Task: estimate the DFT-r2SCAN result for CsTiNb2W8Si22N44 (Pm).
Answer: shear modulus 43 GPa and Young's modulus 108 GPa

Q: What does DFT-r2SCAN give for GaO6Pt2 (P4_2/mnm)?
A: The shear modulus is 98 GPa and the Young's modulus is 259 GPa.

Q: What does DFT-r2SCAN give for Ga2GeO5 (Pnnm)?
A: The shear modulus is 63 GPa and the Young's modulus is 163 GPa.

Task: estimate the r2SCAN+rVV10 result for GeOsS (Pmn2_1).
Answer: shear modulus 124 GPa and Young's modulus 302 GPa

Q: What does r2SCAN+rVV10 give for Cu2CdGeSe2S2 (C2)?
A: The shear modulus is 27 GPa and the Young's modulus is 71 GPa.

Q: What does DFT-r2SCAN give for Li4CaO (P3m1)?
A: The shear modulus is 11 GPa and the Young's modulus is 29 GPa.

Q: What does DFT-r2SCAN give for AlCo5Te2 (I4/mmm)?
A: The shear modulus is 21 GPa and the Young's modulus is 52 GPa.

Q: What does DFT-r2SCAN give for KLiNb2O4 (P-3m1)?
A: The shear modulus is 102 GPa and the Young's modulus is 252 GPa.

Task: estimate the DFT-r2SCAN result for AgH3Zr2 (P4/nmm).
Answer: shear modulus 33 GPa and Young's modulus 91 GPa

Task: estimate the DFT-r2SCAN result for Ni4GaGe3 (P21/m).
Answer: shear modulus 65 GPa and Young's modulus 170 GPa

Q: What does DFT-r2SCAN give for Ac5P4RbTe2 (P-3m1)?
A: The shear modulus is 30 GPa and the Young's modulus is 74 GPa.

Q: What does r2SCAN+U give for Ba4Co3IO12 (Im-3)?
A: The shear modulus is 69 GPa and the Young's modulus is 168 GPa.